Calculated properties

| formula | symmetry | case | functional | remark | result |
|---|---|---|---|---|---|
| the gas-phase ion-pair formation e⁻ + SnCl3(NHMe) → SnCl3⁻ + NHMe⁺ (rearranged) + e⁻ | - | - | CCSD(T)//ωB97X-D3(BJ) | not checked against measurements | thermochemical threshold energy at 0 K 4.68 eV |
| Ti(NMe2)4 adsorbed on clean Ta(110) | - | adsorbed without dissociation, 0.81/nm² | rev-vdW-DF2 | the same calculation in r2SCAN+rVV10 missed its lab check | adsorption energy (negative if bound) -2.79 eV |
| isolated Pt adatom at the B-type step (triangular microfacet) on Pd(111) | - | - | transition-state theory on PBEsol | the same calculation in r2SCAN+rVV10 missed its lab check on barriers; the adatom is metastable, as it's lower once it enters or rearranges the surface; the program warned about an electronic state; only a scale, as the barrier is under 3 kT | rate per path of hopping on the terrace (400 °C) 1.3e+11 s⁻¹ |
| otherwise H-covered Si(001)-2×1 | - | gain peak (mostly the symmetric Si-H stretch of SiH3 bonded to Ge) in the infrared difference spectrum (after less before, reacting groups only, field normal to the surface, 20 cm-1 line width) of the step SiH3CH3(g) → SiH3* + CH3* (at the two atoms of one dimer (bare Si and bare Ge)), 2.4 nm² cell | r2SCAN+rVV10 | not checked against measurements; the product may have lower forms | infrared intensity gained (per cell, as that of one line of the same height) 33 km/mol |
| monoclinic ZrO2 | P21/c | Hf on Zr's site next to Ta on Zr's site, charge 0, spin 1/2, about C1 symmetry, nucleus: Hf with 7 O at 2.05 to 2.26 Å, part of the defect, 3.45 Å from the atom with the most spin | HSE06 hybrid DFT | hardly checked against measurements for such a metal; the isotropic part lacks core polarization | principal ¹⁷⁷Hf hyperfine value (smallest in size) 0.76 MHz; principal ¹⁷⁷Hf hyperfine value (middle in size) 0.97 MHz; principal ¹⁷⁷Hf hyperfine value (largest in size) 1.11 MHz |
| Ga-Zn-O in the amorphous phase (Ga:Zn at. ratio 1:1) | - | O atom (bonded to 1 Ga and 3 Zn; 3.18 Å from the defect) at an O vacancy holding one H (charge +1; as H on metal; the missing O was bonded to 3 Ga; nearest metals Ga at 1.9 Å, Ga at 2.4 Å, Ga at 2.8 Å, Zn at 2.9 Å and Zn at 3.4 Å) | LAK on r2SCAN geometries | such values missed their lab check; a learned potential made the glass | quadrupole coupling C_Q of ¹⁷O 3.92 MHz |
| gaseous SiCpMe2 | - | name: (cyclopentadienyl)dimethylsilicon | binary-encounter-Bethe (BEB) theory on G0W0 levels//ωB97X-D3(BJ) | this method missed its lab check | peak total electron-impact ionization cross section 22.8 Å² |
| reaction Ir(CH2CHCHCH2)(Cp)* → Ir(CH2CHCHCH2)* + (Cp)* on Ir(111) precovered with 7.4 O per nm² | - | 1.61 nm² of surface per periodic cell | optB88-vdW//rev-vdW-DF2 | the same calculation in rev-vdW-DF2 missed its lab check on clean surfaces' barriers; DFT didn't follow the whole path; the clean surface's value is doubtful; it binds differently on the clean surface | energy of the transition state less that on the clean surface, both relative to the gas 0.08 eV |
| amorphous HfO$_{2}$ with 6.7 F atoms/nm² | - | surface F atom (bonded to Hf; accepting an H bond from O; 1.7 Å below the adsorbate-free surface's top heavy atom) beside intact adsorbed H2O2, adsorbed at a surface density of 0.84 × 10¹⁴ per cm² | HSE06 ΔSCF on r2SCAN+rVV10 geometries | its lab check passed, but had no case like this; one small patch, and a learned potential made the glass; the surface is metastable, as it has a lower form; a bond of the surface opens | core-level F 1s binding energy (from the vacuum level of the adsorbate-free surface, calibrated to one measured line) 690.94 eV |
| bare β-Ga2O3(010) | - | etch step HBr(g) → Br (on 2 Ga) + H (on 1 O) (HBr splitting its H-Br bond, starting over Ga and O), 1.37 nm² cell | r2SCAN+rVV10 | the surface is metastable, as it has a lower form | zero-point correction to the reaction energy (from the separated reactants to the product) 0.16 eV |
| reactant complex of the gas-phase protolysis Cu(dmap)2 + H2O2 → Cu(dmap)(OOH) + Hdmap | - | doublet; Hdmap: 1-dimethylamino-2-propanol, dmap: 1-dimethylamino-2-propoxide | ωB97X-D3(BJ) | - | entropy at 298 K and 1 bar relative to the separated reactants -163.8 J/(mol K); total Hirshfeld charge on the first reactant's atoms 0.09 e; net spin population on the first reactant's atoms 1.00 |
| As-for-Se substitution in suspended single-layer penta-PdSe$_{2}$ | - | - | r2SCAN+rVV10 | a lower bound, as the guest's own compounds aren't counted; not checked against measurements | formation energy when neutral (Se-rich, with As from solid As) 0.72 eV; formation energy when neutral (Pd-rich, with As from solid As) 0.47 eV |